GGA-PBEsol predicts that Cu substituting for Fe (next to 8 Co) in Fe5Co4Ni [P4/mmm] (20% Cu) has a lattice parameter a of 2.831 angstrom, an average bond length at the dopant site (8 nearest neighbors) of 2.452 angstrom and an atomic volume change ΔΩ/Ω0 of -0.346 %.